AuV in P4/nmm, tetragonal | PBEsol+DMFT | largest persistent d-electron local moment in the paramagnet: 0.775 μ_B | maximum equal-time d-shell moment: 2.073 μ_B | quasiparticle mass enhancement factor m*/m<sub>b</sub>: 1.772
Cs2KRbTe2 in P-4m2 | r²SCAN | lattice constant a: 6.157 Å | length of lattice vector c: 8.705 Å | density: 3.249 g/cm³ | mean distance to the closest neighbouring atom: 3.763 Å
PdTa in P4/nmm, tetragonal | PBEsol (remark: without LO-TO splitting) | maximum zone-center phonon frequency (no LO-TO splitting): 196 1/cm
AgScTe<sub>2</sub> in R3m, rhombohedral | revTPSS | calculated smallest valence-to-conduction band gap at the same k-point: 1.079 eV
LaYAgZn in F-43m | SOGGA | K<sub>0</sub>: 63 GPa
NbTaN<sub>2</sub> in Amm2, orthorhombic | optB88-vdW | calculated bandgap: 0.0 eV
iron disilicide in Fmmm, orthorhombic | PBEsol+DMFT | largest persistent d-electron local moment in the paramagnet: 0.576 μ_B | maximum equal-time d-shell moment: 1.692 μ_B | quasiparticle mass enhancement factor m*/m<sub>b</sub>: 1.899
Zn<sub>4</sub>S<sub>2</sub>SeTe in Amm2, orthorhombic | WC | electron band mass: 0.12 m_e